Calculated properties

elementary step *Zn(C2H5)2Cl + *WO2Cl → *WO2(C2H5)Cl + *Zn(C2H5)Cl on the W(110) surface by RPBE//rev-vdW-DF2 (remark: a bond is so stretched that an adsorbate may be little more than its pieces; the barrier may be far too high, as the path may not begin at the reactant's lowest pose; the path may not begin at the reactant's pose; only an estimate, as no saddle converged; a reactant or product has no intact minimum) → activation energy relative to the separately adsorbed reactants 0.48 eV
five-coordinate site of ScF3(100), reaction Sc(C2H5)3* → Sc vacancy + Sc(C2H5)3(g) at a top Sc atom (originally bonded to 5 F), 1.62 nm² cell by rev-vdW-DF2//r2SCAN+rVV10 (remark: not checked against measurements; includes a rearrangement of the surface; the vacancy's form may be peculiar to r2SCAN+rVV10) → E_des of the etch product 4.29 eV
one adsorbed Sn atom on an Mo(100) substrate by DFT-PBEsol (remark: the same calculation in r2SCAN+rVV10 missed its lab check on barriers) → Ed (hopping, easiest direction) 1.259 eV, activation energy for adatom exchange with a surface atom 1.481 eV
beta-Ga2O3, substitutional lithium on the gallium site neighboring substitutional nitrogen on the oxygen site, charge +2, spin 1/2, on the Ga site with 4 O at a mean 1.84 Å and the O site with 3 Ga at a mean 1.87 Å, about C1 symmetry, nucleus: O with 1 N at 1.34 Å, 1 Li at 1.88 Å and 1 Ga at 2.15 Å, 1.34 Å from the atom with the most spin by DFT-HSE06 → local p-channel spin population (PAW-sphere projection) 0.145 electrons
Ge substituting for Ni in amorphous Ni55W45, mean over sites by DFT-r2SCAN (remark: this method missed its lab check; a learned potential made the glass; only 2 sites gave a value; sites were chosen for an easy hop of the host's atom) → vacancy-mechanism activation energy referenced to Ni self-diffusion, ΔEm − Eb with Eb positive for attraction -0.23 eV
zinc-blende GaAs (F-43m), As on Ga's site next to Ga on As's site, charge 0, atom: As with 1 Ga at 2.49 Å and 3 As at 2.49 Å, part of the defect by HSE06 ΔSCF on r2SCAN geometries (remark: such values missed their lab check; one k-point can split like atoms by about 0.3 eV) → ΔEB(As 3d) relative to the perfect crystal 1.43 eV
rutile SnO2 (P42/mnm), Au on Sn's site, charge -1, spin 1, about D2h symmetry, nucleus: O with 3 Sn at 2.04 to 2.08 Å, 4.7 Å from the atom with the most spin, mean of 2 alike by DFT-HSE06 (remark: the ground state is unsure) → ¹⁷O A-tensor eigenvalue of smallest magnitude -6.53 MHz, ¹⁷O A-tensor eigenvalue of intermediate magnitude -6.58 MHz, ¹⁷O principal hyperfine coupling constant (largest in magnitude) -9.85 MHz, core spin-polarisation contribution to A_iso(¹⁷O) 0.68 MHz
monoclinic ZrO2 (P21/c), Y on Zr's site next to a vacancy of O, charge -1, on the O site with 3 Zr at 2.05 to 2.16 Å by DFT-r2SCAN (remark: such values missed their lab check, which had only other elements) → initial-state Zr 3d core-level shift ΔEB with respect to the perfect crystal for the atom at 2.7 Å from the defect centre -0.80 eV, initial-state Zr 3d core-level shift ΔEB with respect to the perfect crystal for the atom at 2.9 Å from the defect centre -0.56 eV, initial-state Zr 3d core-level shift ΔEB with respect to the perfect crystal for the atom at 3.4 Å from the defect centre -0.25 eV, initial-state Zr 3d core-level shift ΔEB with respect to the perfect crystal for the atom at 4.1 Å from the defect centre -0.27 eV